Computed values

We ran DFT-r2SCAN on orthorhombic VRhIr in Cmcm, orthorhombic and found that its bare Drude plasma energy is 4.89 eV, its minimum Drude plasma frequency over polarization directions is 3.74 eV, its energy of the lowest plasmon mode is 11.42 eV, its solar absorptance αs (opaque) is 33 %, its daylight transmission at 10 nm thickness is 8 % and its hyperbolic bandwidth is 0.00 eV. When orthorhombic Ag3NbTe2Se2 in Cmm2, orthorhombic is calculated with r2SCAN+rVV10, the effective mass of electrons along the crystallographic a axis is 0.84 m₀, the electron m* (∥ b) is 1.2 m₀ and the electron m* (∥ c) is 1.7 m₀.